Calculated properties

r²SCAN+rVV10 gives CoTa2S6 [Pm] a density of 6.02 g/cc, an energy above the convex hull of competing phases of 0 meV/atom and a cohesive energy (E_coh) of 5.44 eV/atom.

r2SCAN meta-GGA gives ZrNH [P-62m] a density of 6.48 g/cc, an energy above the convex hull of competing phases of -60 meV/atom and a cohesive energy (E_coh) of 5.63 eV/atom.

r2SCAN meta-GGA gives CeTiO₄ [C2/c, no. 15] a density of 5.80 g/cc and a cohesive energy (E_coh) of 6.83 eV/atom.

r2SCAN meta-GGA predicts that Y₂MgO₄ [P2₁/m, no. 11] has a density of 4.89 g/cc and a cohesive energy (E_coh) of 6.57 eV/atom.